DFT results

formula & space group & theory & ΔE$_f$ [eV/atom] & expt. \\
\hline
Fe$_3$Rh & Fm-3m, cubic & r2SCAN meta-GGA & -0.14 & - \\
cubic HgTe & F-43m, cubic & r²SCAN+rVV10 & -0.17 & formation enthalpy -33.9 kJ/mol, or -0.176 eV/atom (298 K) \\
SrZnO2 & Pnma & r²SCAN+rVV10 & -2.38 & - \\
Mn$_2$Fe$_3$Si & I4$_1$/amd, tetragonal & r2SCAN meta-GGA & -0.10 & - \\